Calculated properties

LiSc2SbO6 (space group R3, no. 146) by r²SCAN -> average Bader charge of Li 0.91 e, average Bader charge of Sc 2.13 e, average Bader charge of Sb 3.01 e, average Bader charge of O -1.36 e
CaIrSi2 (space group Cmcm, no. 63) by r²SCAN -> unscreened intraband plasma energy 4.41 eV, lowest of the three principal unscreened plasma energies 3.34 eV, energy of the lowest-lying plasmon 17.60 eV, solar-weighted absorptance of an optically thick sample 48 %, visible light transmittance of a 10 nm film 35 %, energy width ΔE of the hyperbolic window 0.00 eV
Hg3SiSe2F6 (space group P-3m1) by r2SCAN+rVV10 -> E_hull 84 meV/atom, cohesive energy 3.47 eV per atom, mass per unit volume 7.10 g/cm³, ΔE_f with SOC -1.991 eV per atom
C20H12N4S2Se2 (space group P2_1/c, no. 14) by r2SCAN+rVV10 -> 2p orbital population per C atom (occupied states) 2.7, occupied C 2p band center relative to the valence band maximum -5.50 eV, 1s orbital population per H atom (occupied states) 0.6, occupied H 1s band center relative to the valence band maximum -6.07 eV, 2p orbital population per N atom (occupied states) 3.5, occupied N 2p band center relative to the valence band maximum -4.28 eV
LaInSn2Cl8 (space group P-1) by r2SCAN+rVV10 -> magnitude of the In quadrupole coupling constant 66.1 MHz, highest ν_NQR(In) 11.0 MHz, electric field gradient V_zz at Sn -14.2 ×10²¹ V/m², η_Q(Sn) 0.16
CrNiPt3 (space group Cmcm, no. 63) by r²SCAN -> largest magnetic moment from the spin density integrated over an atomic sphere 2.83 μB
NaSrHfSbO6 (space group F-43m, no. 216) by r2SCAN shifted to the HSE06 gap -> RI (long-wavelength limit) 1.87, high-frequency dielectric constant 3.49, n at 589 nm 1.90, Abbe coefficient 47, energy at which direct absorption first reaches 1 per micrometre 6.40 eV, computed E_onset − E_g 0.94 eV
Sr2Pt4As3 (space group I-4m2) by r²SCAN -> Sr 4d contribution to N(E_F) in states per eV per Sr atom 0.20, Pt 5d contribution to N(E_F) in states per eV per Pt atom 0.68, As 4s contribution to N(E_F) in states per eV per As atom 0.021, As 4p contribution to N(E_F) in states per eV per As atom 0.42
Li2Rh (space group P6/mmm, no. 191) by r²SCAN -> average Bader charge of Li 0.84 e, average Bader charge of Rh -1.68 e
Ac2O2Se (space group P-3m1, no. 164) by r²SCAN -> 4p orbital population per Se atom (occupied states) 4.5, occupied Se 4p band center relative to the valence band maximum -0.94 eV
blödite-type Na2Mn(SO4)2·4H2O by r2SCAN+U -> elastic constant C11 56.1 GPa, elastic constant C12 26.9 GPa, elastic constant C13 26.7 GPa, elastic constant C22 56.6 GPa, elastic constant C23 19.7 GPa, elastic constant C33 72.7 GPa
UB4O8 (space group C2/c) by HSE06 -> largest sphere-integrated U moment magnitude 1.74 μB
TiCr6P4 (space group P-6m2) by r²SCAN -> average Bader charge of Ti 1.44 e, average Bader charge of Cr 0.70 e, average Bader charge of P -1.41 e
feldspar-type SrGa2Si2O8 by r²SCAN -> effective electron mass at 16° to the a direction 0.48 m₀, conduction-band effective mass normal to that direction 0.47 m₀
beryllium chromite (BeCr2O4) (space group Pnma, no. 62) by r2SCAN+U shifted to the HSE06 gap -> energy at which direct absorption first reaches 1 per micrometre 4.76 eV, computed E_onset − E_g 0.20 eV, energy at which direct absorption first reaches 10 per micrometre 4.92 eV, direct-transition absorption coefficient α(589 nm) 0.00 per μm, photovoltaic efficiency limit of a 0.5 μm film from direct optical transitions 0.0 %
EuIrAl4Si2 (space group P4/mmm, no. 123) by r²SCAN (remark: metallic, and in good metals electrons carry most of the heat) -> bulk/shear modulus ratio 1.85, P-wave velocity V_P 5.50 km/s, transverse speed of sound 3.08 km/s, average sound velocity 3.43 km/s, Debye characteristic temperature 389 K, κ_L,min 0.94 W/(m·K)
Tl2ReCl5F (space group I4mm, no. 107) by r2SCAN+rVV10 -> largest magnetic moment from the spin density integrated over an atomic sphere 1.32 μB
C10H12AgN7O3 (space group P-1, no. 2) by r2SCAN+rVV10 shifted to the HSE06 gap -> index of refraction at 56° to the a-axis for a wavelength of 589 nm 1.71, index of refraction at 47° to the a-axis for a wavelength of 589 nm 1.84, real part of the refractive index at 589 nm with the electric field 30° off the b axis 1.86
Na2ScInS4 (space group P2/m) by r²SCAN -> atomic volume 20.6 Å³/atom
BaCo2In9 (space group P6/mmm, no. 191) by r²SCAN (remark: metallic, and in good metals electrons carry most of the heat) -> bulk/shear modulus ratio 1.74, P-wave velocity V_P 3.85 km/s, transverse speed of sound 2.20 km/s, average sound velocity 2.44 km/s, Debye characteristic temperature 254 K, κ_L,min 0.56 W/(m·K)
Rb4NiAs2 (space group R-3m) by r2SCAN+rVV10 -> m*_DOS (electrons) 2.9 m₀, CB effective density of states at room temperature 1.2e+20 cm⁻³, E(next same-spin CB) − E(lowest CB) 0.12 eV, effective mass of holes 5.2 m₀, DOS effective mass m*_DOS (holes) 7.4 m₀, valence-band effective DOS at room temperature 5e+20 cm⁻³
low kalsilite (KAlSiO4) by r2SCAN+SOC -> spin-orbit-induced spin splitting in the valence band 12 meV, spin-orbit-induced spin splitting in the conduction band 0.00 meV
Ba2CeBe2As4 (space group C2/m, no. 12) by r2SCAN+rVV10 -> electric field gradient V_zz at Ba -2.92 ×10²¹ V/m², η_Q(Ba) 0.31, magnitude of the Ba quadrupole coupling constant 16.7 MHz, highest ν_NQR(Ba) 8.47 MHz, electric field gradient V_zz at Be 0.074 ×10²¹ V/m², η_Q(Be) 0.95
nickel monoboride (NiB) (space group I4_1/amd, no. 141) by r²SCAN -> d_NN(B–B) 1.78 Å, shortest Ni–B distance 2.08 Å